First-principles data

Nb5Sb4 (I4/m, tetragonal), (110) surface plane by r2SCAN → electron work function 4.2 eV
ZnLa2Si (P2_1/m, monoclinic) by r2SCAN → bulk elastic modulus 54 GPa